- SiH₃Cl* → SiH₂Cl* + H* on Si-terminated HfSi(210) (b < c < a): harmonic transition-state theory on rev-vdW-DF2 (remark: this method missed its lab check on barriers; it probably has a faster way to split) log10 of the forward rate constant in s⁻¹ (200 °C) 11.1, log10 of the forward rate constant in s⁻¹ (300 °C) 11.6, log10 of the forward rate constant in s⁻¹ (400 °C) 11.9, log10 of the backward rate constant in s⁻¹ (300 °C, per site at unit coverages) 11.0, log10 of the reaction probability per collision from the gas (300 °C) 0.0
- (101) surface of α-cristobalite SiO₂ with a single-silanol density of 4.9 nm⁻², C atom (in C6H16HfN2; bonded to 2 H, N and C; one of 2 alike) of the adsorbed product of the step O-Hf(NEtMe)3* + H → O-Hf(NEtMe)2* + HNEtMe (earlier: Hf(NEtMe)4 binds at O-H and loses NEtMe as HNEtMe), surface coverage 0.61 nm⁻²: r2SCAN on r2SCAN+rVV10 geometries (remark: the product may have lower forms) Bader charge of C (ground state) 0.42 e, Bader charge of C (with the core hole, counting its charge) -0.74 e, adsorbate's gain of Bader electrons with the core hole (which overstates the charge transfer) 0.10
- interstitial H in amorphous In-Zn oxide (In:Zn = 1:2), 28 sampled sites that can trap electrons, Fermi level at the conduction band minimum: DD-PBE0 (remark: a learned potential made the glass) share of sites whose stable charge is +1 100 %
- amorphous InGaZnO4 of low density (5.24 g/cm³), In atom (neighbours O at 2.06, 2.07, 2.16, 2.17 and 2.25 Å; nearest metal Ga at 2.91 Å; 6.5 Å from the defect) at an O vacancy (charge +1; the missing O was bonded to 2 In and 1 Ga; nearest metals In at 2.4 Å, In at 2.5 Å, Ga at 3.1 Å, Ga at 3.1 Å and In at 3.5 Å): HSE06 on r2SCAN geometries (remark: not checked against measurements; a learned potential made the glass; this method's Ga and In couplings were 30 to 70% too small in two measured radicals; the isotropic part lacks core polarization; this form is never the stable one in HSE06) isotropic ¹¹⁵In hyperfine coupling 100 MHz, principal ¹¹⁵In hyperfine value (smallest in size) 98.0 MHz, principal ¹¹⁵In hyperfine value (middle in size) 98.0 MHz, principal ¹¹⁵In hyperfine value (largest in size) 104 MHz
- a-InGaZnO (In:Ga:Zn = 2:1:1), In atom (bonded to 5 O; 2.90 Å from the defect) at interstitial H (charge -1; as H on metal; nearest metals Ga at 1.5 Å, In at 2.3 Å, In at 2.9 Å, In at 3.1 Å and In at 3.3 Å): r2SCAN meta-GGA (remark: such values missed their lab check, which had only other elements; a learned potential made the glass; usually not the lowest form at this charge; includes a lasting rearrangement of the glass) quadrupole coupling C_Q of ¹¹⁵In 217 MHz, field-gradient asymmetry η 0.52
- CF2 adsorbed on Si0.5Ge0.5(100), with OH on each dimer's Si and H on its Ge, on alternate sides of the row, coverage 0.82 per nm², reacted: its C on 1 Ge and 1 Si, inserted into a surface bond, and in the surface 1 Ge-Si bond opened: RPBE-D3//r2SCAN+rVV10 (remark: not checked against measurements; one random arrangement of the alloy; other products may be lower) reactive adsorption energy from the gas (negative if exothermic) -2.18 eV
- wurtzite AlN, complex of C at the N position and H at an interstitial site, charge -1, spin 1/2, about Cs symmetry, nucleus: C with 1 H at 1.76 Å and 4 Al at 1.91 to 1.96 Å, part of the defect, 1.76 Å from the atom with the most spin: r2SCAN on HSE06 geometries (remark: this charge is never the stable one; in a test radical the isotropic part was over 25% off the all-electron value) isotropic ¹³C hyperfine coupling a 123 MHz, axial ¹³C hyperfine coupling b (A∥ = a + 2b) 23.7 MHz
- gaseous NiCl2(NCMe), name: (acetonitrile)dichloronickel: ωB97M-V//ωB97X-D3(BJ) (remark: not checked against measurements; spin-contaminated) adiabatic ionization energy 9.46 eV
- 4H-SiC, Be at the C position, at a cubic (k) C lattice site, total spin moment 1 μB in the -1 charge state and 0 μB in the -2 charge state: DD-r2SCAN + one-dimensional multiphonon theory with HSE06 coupling (remark: the same atoms are lower as another defect; such values missed their lab check badly, and real capture can be far faster) direct multiphonon capture cross-section at 300 K (electron capture at charge -1) 1.9e-21 cm²
- monoclinic ZrO₂, Al at the Zr position, charge 0, spin 1/2, about C1 symmetry, nucleus: Al with 6 O at 1.86 to 2.11 Å, part of the defect, 2.11 Å from the atom with the most spin: PBEsol on HSE06 geometries (remark: a lower, rearranged state exists) quadrupole coupling eQVzz/h of ²⁷Al 5.35 MHz, net spin on the atom (in its Voronoi cell) -0.007 electrons
- NbAl₃(211) slab [I4/mmm], outer planes as cut: Nb/Al/Al/Al at depths of 0.0/0.4/0.8/1.3 Å, axes: 3.8 × 3.8 × 8.6 Å: RPBE//rev-vdW-DF2 (remark: not checked against measurements) work function 3.52 eV
- NiSi(010) without adsorbates, in the Pnma convention that takes b as the shortest axis, reaction HfCl4 → HfCl3* + Cl* at a full inhibitor layer of (dimethylamino)trimethylsilane (bound by SiMe3(NMe2) → SiC5H14N* + ½ H2; 0.9 per nm²), 1.13 nm² supercell: r2SCAN+rVV10 (remark: not checked against measurements; the slab has a lower form) transition-state energy (relative to the separated reactants) -1.08 eV, activation barrier (from the adsorbed state) 0.67 eV, shift of the transition-state energy by the inhibitor (inhibited less uninhibited surface, each at its best site) 0.66 eV, reaction energy (from the separated reactants to the adsorbed products) -1.59 eV
- chlorine adatom on aluminum (111): r2SCAN+rVV10 distance to the nearest Al atom (at the easiest hop's saddle) 2.45 Å, height above the clean surface's outermost atom (at the easiest hop's saddle) 2.14 Å, magnitude of its Hirshfeld spin moment (at the easiest hop's saddle) 0.00 μB
- bare W(110), reaction MoCl5 → MoCl4* + Cl* at a full inhibitor layer of aniline (bound by aniline → C6H6N* + ½ H2; 2.0 per nm²), 1.48 nm² cell: r2SCAN+rVV10 (remark: an unconfirmed saddle; other bonds change too) Bader charge of the reacting Mo atom at the transition state 0.92 e, Bader charge of the reacting Cl atom at the transition state -0.65 e
- gaseous WOCl2⁻, doublet, anion of: dichlorooxotungsten: ωB97X-D3(BJ) Hirshfeld charge on the W atom 0.05 e, Hirshfeld charge on the O atom -0.40 e, Hirshfeld charge on each Cl atom -0.32 e, Hirshfeld spin population on the W atom 0.89, Hirshfeld spin population on the O atom -0.02, Hirshfeld spin population on each Cl atom 0.07
- defect of charge +2 consisting of holes self-trapped as a peroxide in an amorphous oxide of indium, gallium and zinc in the atomic ratio 4:1:1, on atoms no more than a few Å from an O site at the VB top that originally had Zn–O bonds of 1.92 and 1.92 Å and one In–O bond of 2.04 Å: HSE06 (relaxed in HSE06) (remark: a learned potential made the glass; not checked against measurements, and a related check on crystals missed; one site in one model; includes a lasting rearrangement of the glass) effective correlation energy U -0.61 eV
- SiH₃(ads) → SiH₂(ads) + H(ads) on Si-terminated IrSi(011) (axes b < a < c): RPBE//rev-vdW-DF2 (remark: the saddle is mainly another motion than the bond's breaking; further bonds break past the saddle) activation barrier from the adsorbed reactant 0.43 eV
- amorphous In-Zn mixed oxide with a molar In-to-Zn ratio of 1:3, O atom (bonded to 4 Zn; 3.02 Å from the defect) at an O vacancy holding one H (charge -1; as H on metal; the missing O was bonded to 1 In and 3 Zn; nearest metals In at 1.4 Å, Zn at 1.8 Å, Zn at 2.1 Å, Zn at 2.7 Å and Zn at 3.3 Å): LAK on r2SCAN geometries (remark: such values missed their lab check; a learned potential made the glass; it may ionize in a larger cell; metals trap two of the electrons, and in HSE06 such forms are almost never as stable as charge +1) quadrupole coupling C_Q of ¹⁷O -2.28 MHz
- HfMo2 [Fd-3m]: r2SCAN + Boltzmann transport with electron-phonon scattering (remark: this method missed its lab check on Hall coefficients for a constant mean free path) ordinary weak-field Hall coefficient at 295 K (negative if electron-like) 1.36 ×10⁻¹⁰ m³/C, phonon-limited Hall mobility at 295 K 11 cm²/(V s)
- bare monoclinic HfO2(-111), Hf atom (bonded to 3 N and 5 C, and to 2 O of the surface) of intact adsorbed HfCp(NMe2)3, coverage 0.76 per nm²: r2SCAN on r2SCAN+rVV10 geometries Bader charge of Hf (ground state) 2.41 e, Bader charge of Hf (with the core hole, counting its charge) 2.37 e, adsorbate's gain of Bader electrons with the core hole (which overstates the charge transfer) 0.28
- reaction Rh(C2H4)2(Cp)* + O* → Rh(cyclo[CCHCHCHCH])(C2H4)2* + OH* on Rh(211): rev-vdW-DF2 C-H distance in the transition state (breaking bond) 1.43 Å, H-O distance in the transition state (forming bond) 1.33 Å, magnitude of the transition state's imaginary frequency (rigid slab) 1651 cm-1, net Bader charge on the adsorbate in the transition state -0.98 e, zero-point correction to the forward barrier -0.28 eV
- SiOC(CH₃)(CHC(CH₃)(O)) adsorbate on Ru(101̄1): rev-vdW-DF2 shortest bond from adsorbate C to surface Ru 2.11 Å, shortest bond from adsorbate O to surface Ru 2.18 Å, shortest bond from adsorbate Si to surface Ru 2.39 Å, longest C-C bond length within the adsorbate 1.51 Å, longest C-O bond length within the adsorbate 1.43 Å, O-Si bond length within the adsorbate 1.69 Å
- P42/nmc-phase Hf₀.₅Zr₀.₅O₂ whose cation sites are 6.25% Ga and whose O sites are 1.56% vacant, the vacancies compensating the dopant, in-plane cell vectors of the polar phase's (001) plane scaled by +1% biaxial strain, own orientation of lowest energy, one special quasi-random Hf₁₅Zr₁₅Ga₂O₆₃ cell: r2SCAN+rVV10 (remark: the tetragonal cell is distorted, and is tetragonal only on average; the atoms moved further after the cell was relaxed, which leaves some stress) mean Born effective charge of Ga 3.38 e, mean Born effective charge of Hf 5.15 e, mean Born effective charge of Zr 5.30 e, mean Born effective charge of O -2.60 e
- Lu-doped wurtzite GaN with Lu on 8.33% of cation sites, (0001) film, in-plane biaxial strain +2%, a single quasi-random Ga₄₄Lu₄N₄₈ configuration: DFT-LDA (remark: not checked against measurements) lattice constant a 3.259 Å, lattice constant c 5.101 Å
- OH-terminated amorphous TiO₂ (4.1 OH nm⁻²), reaction O-H* + Ru(EtCp)2 → O-Ru(EtCp)* + EtCpH (Ru(EtCp)2 = bis(ethylcyclopentadienyl)ruthenium) at a full inhibitor layer of butanethiol (bound by BuSH + OH* → C4H9S* + H2O; 2.7 per nm²), 1.46 nm² supercell, gas pressure 10 Pa: transition-state theory on HSE06-D3(BJ)//r2SCAN+rVV10 (remark: not checked against measurements; an unconfirmed saddle; one patch of a glass that a learned potential made; with estimated vibrations) log10 of the rate constant of the reaction from the adsorbed state in s⁻¹ (250 °C) -12.9
- gas-phase dissociative ionization e⁻ + GeHMe2Cl → GeMe2Cl + H⁺ + 2 e⁻: ωB97M-V//ωB97X-D3(BJ) (remark: not checked against measurements) thermochemical threshold energy at 0 K 16.96 eV
- diamond cubic Si [Fd3̄m], complex of a N substitutional and a Sn substitutional, charge -1, atom: N with 3 Si at 1.83 to 1.84 Å, part of the defect: HSE06 ΔSCF on r2SCAN geometries (remark: such values missed their lab check; one k-point can split like atoms by about 0.3 eV) core-level N 1s binding-energy shift (relative to N on Si's site at charge -1) -0.11 eV
- gaseous BHBr⁺, singlet, cation of: bromohydridoboron: ωB97X-D3(BJ) B-H distance 1.175 Å, B-Br distance 1.736 Å, Br-B-H angle 180 degrees
- porous organosilicate glass (SiCOH) with two methyl groups to three Si (modelled as Si27C18O45H54), reaction Si-O + NH3 → Si-NH2 + H-O of one molecule with one Si-O bond, at one 1.62 Å bond picked as typical, with the attacked Si bonded to 3 O and 1 C, and the leaving O to 2 Si at an angle of 141° to the bond, at the transition state: r2SCAN+rVV10 (remark: the glass is a bond-switching model) Bader charge of the attacked Si 3.12 e, Bader charge of the leaving O -1.53 e, Bader charge of the molecule's N -1.49 e, Bader charge of the transferred H 0.58 e
- gaseous Sn(vinyl)2, name: divinyltin: ωB97M-V//ωB97X-D3(BJ) change in the cation's energy on relaxing from the neutral's geometry -0.40 eV, change in the anion's energy on relaxing from the neutral's geometry -0.08 eV
- 180° domain boundary on (213̄0) in wurtzite Al₀.₁₆₇Ga₀.₈₃₃N, IDB* structure, kink-kink separation 2.5 cells, kink-mediated wall motion using the existing kinks, one random occupation of 216 sites: r2SCAN+rVV10 (remark: not checked against measurements) wall energy 388 mJ/m²
- the gas-phase reaction MoO(OiPr)4 → MoO(OH)(OiPr)3 + propene: r2SCAN-D4//PBE0-D3(BJ) (remark: not checked against measurements) reaction enthalpy at 298 K 78.3 kJ/mol